First-principles data

Calculations on the intermediate in the aqueous oxidation of the Si-Si bond of SiH3-SiH3 (a cluster model of silicon) by HO2⁻ (6 further explicit waters, etchant at 1 mol/L, multistep oxidation; at this point: with the bond whole) with ωB97M-V/SMD//B3LYP-D4 yield a Wiberg bond index of the Si–Si bond to the leaving group of 0.97, an IAO-derived charge of the silicon center of 0.33 e and a q_IAO(leaving Si) of 0.51 e.

With r2SCAN+rVV10, we obtain for a C atom (bonded to 3 H and N; one of 2 alike) of intact adsorbed SiMe3(NMe2) on bare β-Ga2O3(010) (coverage 0.73 per nm²) (remark: the surface is metastable, as it has a lower form) an interatomic distance between bonded C and H atoms of 1.09 Å, an interatomic distance between bonded C and N atoms of 1.49 Å and a z coordinate relative to the highest non-hydrogen atom of the slab without adsorbate of 2.4 Å.

With RPBE + harmonic transition-state theory on rescaled r2SCAN geometries and vibrations, we obtain for O_{i} migration in MoSi2 (space group I4/mmm, no. 139) (direction of maximum diffusivity, which lies in the (001) plane) (remark: not checked against measurements) a common logarithm of the diffusion constant in m² s⁻¹ at 100 °C of -17.3, a common logarithm of the diffusion constant in m² s⁻¹ at 400 °C of -12.2, a common logarithm of the diffusion constant in m² s⁻¹ at 800 °C of -9.8, a diffusion activation energy Q (from the slope of the Arrhenius plot at 400 °C) of 0.86 eV and a log10 of the diffusion pre-exponential factor D0 (m²/s) at 400 °C of -5.8.

Calculations on a SnS2 monolayer on a polar CuBiP2S6 monolayer (√3×√3 supercell stacked on 1×1 with a 30° rotation, lattice mismatch taken up by the polar layer, whose dipole points away from the SnS2 on its side without Cu) with optB86b-vdW (remark: not checked against measurements) yield an interlayer separation measured between the facing planes of atoms of 3.040 Å and an electric potential of the vacuum above relative to the vacuum below of -0.371 V.

Calculations on Co(tmeda)Cl2 adsorbed on Si-terminated CoSi2(111) precovered with 2.7 N(CH3)2 per nm² (1.49 nm² cell, tmeda: tetramethylethylenediamine) with optB88-vdW//rev-vdW-DF2 (remark: the same calculation in rev-vdW-DF2 missed its lab check on clean surfaces; a bond is so stretched that an adsorbate may be little more than its pieces; includes a transfer of charge that depends on the cell, and is probably overstated; an adsorbed state may be short-lived; it binds differently on the clean surface) yield an adsorption energy relative to that on the clean surface (positive = destabilized) of 0.39 eV.

With PBEsol ΔSCF on r2SCAN+rVV10 geometries, we obtain for a surface Mg atom (bonded to 5 O, and to O of the adsorbate; level with the adsorbate-free surface's top heavy atom; one of 2 alike) beside intact adsorbed CoCp(CO)2 on clean MgO(100) (adsorbate coverage of 0.71 per nm²) (remark: its lab check passed, but had no case like this) a Mg 2p3/2 CLS relative to the substrate component of 0.63 eV.

With r2SCAN+rVV10, we obtain for a Ti atom (bonded to 4 O, and to 2 Mo of the surface) of intact adsorbed Ti(OMe)4 on uncovered (110) face of molybdenum (adsorbate coverage of 0.89 per nm²) a Ti-O bond length (min) of 1.95 Å, a longest Ti–O bond of 2.00 Å, a Ti–Mo(surf) bond length of 2.64 Å and a z coordinate relative to the highest non-hydrogen atom of the slab without adsorbate of 2.1 Å.

With TASK on r2SCAN geometries, we obtain for C-doped InAlP2 (P-4m2, 3.12% of In sites substituted, 3.4×10²⁰ cm⁻³) (chemically ordered alloy, supercell of neutral dopants, lattice constants from undoped r2SCAN, m dopant site, SOC not included) (remark: not checked against measurements; another form is close in energy, and other methods may prefer it; one dopant per cell can't show mixed charge states) a number of free carriers per dopant atom in the host bands of 0.00.